With r2SCAN, we obtain for AuInPd$_{6}$ (C2/m, #12) a volume of 16 Å³ per atom.
Calculations on AsLa$_{5}$Pd$_{2}$ (I4/mcm, #140) with r2SCAN yield a volume of 28 Å³ per atom.
With r2SCAN+rVV10, we obtain for BiCu$_{2}$GaSe$_{4}$ (I$\bar{4}$2m, #121) a volume of 24 Å³ per atom.
With r2SCAN+rVV10, we obtain for Br$_{6}$Na$_{2}$RbSc (R3, #146) a volume of 32 Å³ per atom.
With r2SCAN, we obtain for ordered Zr$_{0.5}$Ti$_{0.5}$AgGe$_{2}$ (P4mm, #99) a volume of 17 Å³ per atom.
With r2SCAN, we obtain for AlHf$_{2}$Pd$_{2}$Sb (I$\bar{4}$2d, #122) a volume of 20 Å³ per atom.
Calculations on BaPd$_{9}$Sr$_{2}$ (R$\bar{3}$m, #166) with r2SCAN yield a volume of 20 Å³ per atom.
Calculations on Ag$_{3}$Br$_{7}$Re (Cm, #8) with r2SCAN+rVV10 yield a volume of 28 Å³ per atom.
Calculations on GeMnRu (P$\bar{6}$2m, #189) with r2SCAN yield a volume of 14 Å³ per atom.
Calculations on BaLuHO2 (P3221) with r2SCAN yield a volume of 16 Å³ per atom.
Calculations on BBa$_{2}$Br$_{17}$Zr$_{6}$ (I4/m, #87) with r2SCAN+rVV10 yield a volume of 29 Å³ per atom.
With r2SCAN, we obtain for PdAg (C2/m) a volume of 16 Å³ per atom.
With r2SCAN, we obtain for CaMgAuAl (Cmc21) a volume of 22 Å³ per atom.
With r2SCAN+rVV10, we obtain for AcBrS (P2$_{1}$/c, #14) a volume of 32 Å³ per atom.
Calculations on BaPbRb$_{2}$Sb$_{2}$ (Pmc2$_{1}$, #26) with r2SCAN+rVV10 yield a volume of 40 Å³ per atom.
With r2SCAN, we obtain for LaSi$_{2}$Sr (Amm2, #38) a volume of 27 Å³ per atom.
Calculations on Ca$_{2}$F$_{9}$HgRb$_{3}$ (P$\bar{3}$m1, #164) with r2SCAN yield a volume of 18 Å³ per atom.
With r2SCAN+rVV10, we obtain for AuCl$_{6}$Na (C2/m, #12) a volume of 29 Å³ per atom.
Calculations on C$_{16}$H$_{16}$NO$_{2}$Ru (P$\bar{1}$, #2) with r2SCAN+rVV10 yield a volume of 9 Å³ per atom.
With r2SCAN, we obtain for Cs$_{3}$F$_{6}$K$_{2}$Rb (C2/m, #12) a volume of 23 Å³ per atom.
Calculations on BaCs$_{2}$NpO$_{6}$ (Fm$\bar{3}$m, #225) with r2SCAN yield a volume of 20 Å³ per atom.
Calculations on AlLuPd (P$\bar{6}$2m, #189) with r2SCAN yield a volume of 19 Å³ per atom.
Calculations on Fe$_{8}$Hf$_{3}$Zn (R3m, #160) with r2SCAN yield a volume of 14 Å³ per atom.
With r2SCAN, we obtain for CoNbZn$_{2}$ (F$\bar{4}$3m, #216) a volume of 14 Å³ per atom.